Computed values

formula & space group & system & method & remark & result \\
\hline
MgCu2P2O8 & P1 & - & LDA & doubtful: the run may have ended in a false, metastable or unconverged electronic or spin state & maximum local spin moment 0.000 μ_B \\
barium palladium phosphide (BaPdP) & I41md & (1 0 0) face, 8.7 Å slab & PBEsol & - & surface energy σ 0.84 J/m² \\
Mg2RhAu intermetallic & P4/mmm & neutral Mg_Rh, 32-atom supercell, referenced to the pure elements & PBEsol & - & defect formation enthalpy ΔH_f 1.06 eV \\
sodium gallium iodide (Na3GaI4) & I4/mmm & (1 0 0) face, 6.4 Å slab & HSE06 & - & surface energy σ 0.08 J/m² \\